DFT results

## Au4Cu intermetallic (I4/mmm, no. 139)
rev-vdW-DF2 results
N(E) within ~0.2 eV of E_F: 0.277 states/eV per atom

## WIr2Al intermetallic, (110)-oriented slab, about 10 Å thick, with nickel in place of the outermost aluminum
PBEsol results
N(E) within ~0.2 eV of E_F: 0.759 states/eV per atom